DFT results

Crystal & Space group & Case & Theory & Interatomic distance d_Cl–Si from the defect Cl, averaged over 2 adjacent Si atoms [Å] \\
\hline
4H-SiC & P6₃mc, #186 & pair made of a Cl-on-C substitution and an As-on-Si substitution (ClC–AsSi), 4H polytype, charge 0, Cs symmetry & RPBE at r2SCAN's lattice & 2.234 \\